Calculated properties

At the r²SCAN level, NaIrO2 (space group R-3m) shows a magnetization M of 0.00 μB per atom.
At the r²SCAN level, Pt5PbSi (space group P4/mmm, #123) shows an equilibrium crystal shape (ECS) elongation of 1, an ECS flatness of 1.12, an area fraction of the dominant facet family in the Wulff shape of 30 %, an area-weighted mean surface energy from the Wulff construction of 1.44 J/m², a 5 nm particle formation energy of -0.233 eV per atom and a sphericity of the Wulff shape of 0.97.
According to the study of doping limits (r2SCAN+rVV10, against HSE06's band edges), BaErCuS3 (space group Cmcm, #63) has an n-type doping limit (E_CBM − EF) of 0.317 eV.
At the r2SCAN+rVV10 level, CrGa15Si8Te8 (space group C2) shows a maximum local moment m_max of 3.15 μB, a μ_0M_s of 0.00 T and a min(E_non-FM) − EFM of -3 meV per magnetic atom.